r2SCAN+rVV10 predicts that the reaction H* + H* → H2(g) (recombinative desorption) at neighbouring atoms of two dimers in one row (Ge-H and Ge-H) on otherwise clean Ge(001)-(2×1) with the first atom dimerised to one Ga atom (periodic surface cell, 2.56 nm²) has a ZPE contribution to the activation energy of -0.10 eV and a change in the reaction energy on including ZPE, with the products fully separated of -0.13 eV.
r2SCAN+rVV10 gives the etch step *GeBr2 + HBr(g) → *GeBr2-Br + H (on 1 O) (HBr splitting its H-Br bond; once the site has reacted with 2 HBr) on clean rutile GeO2(110) surface (supercell cross-section 1.07 nm²) (remark: sensitive to the slab's thickness) a ΔE_ZPE, adsorbed reactant to TS of -0.04 eV, a ZPE(TS) − ZPE(separated reactants) of 0.01 eV and a ΔZPE_ads (before reaction) of 0.04 eV.